Computed values

PdSc4Zn3 (P4/mmm) was studied in phonons alone in r²SCAN, at 300 K, where its r2SCAN electron mean free path at 300 K, including any spin-orbit correction equals 4.9 nm and its resistivity due to electron-phonon scattering at 300 K equals 25.00 μΩ-cm.
Cd2Ga2O5 (R3m) was studied in DFT-r2SCAN, where its shear modulus μ equals 22 GPa and its Young's modulus equals 64 GPa.
Within G₀W₀@r²SCAN (with r²SCAN's spin-orbit coupling added), GeLi2S4Sn (I-42m) is found to have a calculated E_g^dir (G0W0+SOC) of 2.61 eV and a calculated G₀W₀+SOC gap difference E_g(direct) − E_g(fundamental) of 0.07 eV.
Within DFT-r2SCAN, the (0 1 0) surface of Cd2CuGaS4 (Cm) is found to have an ionisation energy of 5.10 eV.